formula  symmetry  system  theory  remark  result
rutile titanium dioxide  P42/mnm, #136  H interstitial defect adjacent to a Ga-on-Ti substitution, charge 0, C1 symmetry, local vibrational mode: the 2nd highest of 2, a bend or wag of H across its bond to O  r²SCAN  the perfect host has unstable modes in r2SCAN  harmonic isotopic shift on replacing ¹⁶O with ¹⁸O at a site 0.98 Å from the defect's H -1.8 1/cm
α-Al2O3  R-3c  C on O's site next to Ga on Al's site, charge +3, C1 symmetry, local vibrational mode: the highest of 2  r²SCAN  its lab check passed, but had no case like this  ¹²C→¹³C isotope shift of the harmonic frequency for the defect's C atom -26.7 1/cm; harmonic isotopic shift on replacing ¹⁶O with ¹⁸O at a site 1.41 Å from the defect's C -13.4 1/cm
GaN (gallium nitride)  -  Si-on-Ga substitution adjacent to a Mg-on-Ga substitution, charge 0, C1 symmetry, local vibrational mode: the 8th highest of 9, in a phonon gap  r²SCAN  its lab check passed, but had no case like this  ²⁸Si→³⁰Si isotope shift of the harmonic frequency for the defect's Si atom -5.8 1/cm
alpha-quartz germanium dioxide  -  Ge monovacancy adjacent to a P-on-Ge substitution, charge -1, C1 symmetry, local vibrational mode: the highest of 6 found about its light atoms, mainly a stretch of O-P  r²SCAN  its lab check passed, but had no case like this; further local modes may be missing  harmonic isotopic shift on replacing ¹⁶O with ¹⁸O at a site 1.46 Å from the defect's P -40.5 1/cm
hexagonal La2O3  P-3m1  Al on La's site next to N on O's site, charge +2, at a 4-fold site of O, C1 symmetry, local vibrational mode: the 3rd highest of 5, mainly a stretch of O-Al  r²SCAN  its lab check passed, but had no case like this  harmonic isotopic shift on replacing ¹⁶O with ¹⁸O at a site 1.79 Å from the defect's Al -17.6 1/cm
HfZrO4 (HZO)  Pc, #7  La-on-Zr substitution adjacent to a C-on-O substitution, polar orthorhombic phase, Hf and Zr in alternate (001) planes, charge 0, at a 3-fold site of O, C1 symmetry, local vibrational mode: the only one, mainly a stretch of O-C  r²SCAN  its lab check passed, but had no case like this  ¹²C→¹³C isotope shift of the harmonic frequency for the defect's C atom -22.0 1/cm; harmonic isotopic shift on replacing ¹⁶O with ¹⁸O at a site 1.44 Å from the defect's C -19.4 1/cm
rutile tin dioxide  P42/mnm, #136  H interstitial defect adjacent to a Ga-on-Sn substitution, charge 0, Cs symmetry, local vibrational mode: the highest of 4, mainly a stretch of O-H  r²SCAN  -  Δω_harm (H→D at the defect) -938.4 1/cm; harmonic H/D frequency ratio with the defect's H replaced by D 1.374; harmonic isotopic shift on replacing ¹⁶O with ¹⁸O at a site 0.98 Å from the defect's H -11.3 1/cm
cubic CaF2 (calcium fluoride)  Fm-3m, #225  O-on-F substitution adjacent to a Na-on-Ca substitution, charge +2, Cs symmetry, local vibrational mode: the 2nd highest of 2  r²SCAN  the structure may be metastable in r2SCAN; the structure changed as it relaxed  harmonic ¹⁶O → ¹⁸O isotope shift for the defect O atom -17.2 1/cm